Calculated properties

formula & symmetry & theory & result \\
\hline
MnCoSi$_{2}$ & P2$_{1}$, #4 & r²SCAN & crystal density 6.35 g/cm³; decomposition energy (negative if stable) 53 meV/atom; atomization energy per atom 4.67 eV/atom; DOS at E$_{F}$ 0.30 per eV per atom \\
GaSe$_{3}$S$_{3}$Cl$_{3}$ & C2/m, #12 & r²SCAN+D4 & crystal density 2.83 g/cm³ \\
Lu$_{2}$TaO$_{4}$(AsO$_{4}$) & I-4, #82 & r²SCAN & atomic volume 12 Å³/atom \\
CaLu2O2F4 & P-3m1 & r²SCAN & electronic contribution to the dielectric constant from r2SCAN 2.88 \\
La2ZrZn9 & R3m & r²SCAN & theoretical band gap 0.0 eV \\
barium orthothiophosphate & R-3m, #166 & r²SCAN+rVV10 & E$_{f}$ -1.5 eV/atom \\
SeBrCl3 & I-43m & r²SCAN+D4 & crystal density 2.96 g/cm³; decomposition energy (negative if stable) 9 meV/atom \\
Gd$_{2}$MoO$_{4}$N & P-1, #2 & GGA-PBE & maximum on-site magnetic moment 6.80 μ_B; μ_0M_s 0.00 T; magnetic energy difference ΔE = E$_{other}$ − E$_{FM}$ (lowest-energy other order) -6 meV per magnetic atom \\
LaRhTe & P2$_{1}$3, #198 & r²SCAN & atomic volume 26 Å³/atom \\
LiBSe$_{2}$ & I-42d, #122 & GGA-PBE & crystal density 4.05 g/cm³; decomposition energy (negative if stable) -3 meV/atom; atomization energy per atom 3.84 eV/atom \\
potassium hexafluoroplatinate(IV) & P-3m1, #164 & HSE06 & net magnetic moment μ 0.0 μB/atom \\
Ti$_{2}$NiOsP$_{2}$ & Pmc2$_{1}$, #26 & r²SCAN & theoretical band gap 0.0 eV \\
BaRhPt & P4122 & GGA-PBE & E$_{f}$ -0.5 eV/atom \\
kesterite-type Cu$_{2}$ZnSiTe$_{4}$ & - & r²SCAN & net magnetic moment μ 0.0 μB/atom \\
Rb3MgPd2F9 & P4/mmm & r²SCAN linear response, Monte Carlo & T_N (linear response) 543 K \\
layered perovskite distrontium ruthenate & I4/mmm, #139 & r²SCAN & E$_{f}$ -2.4 eV/atom \\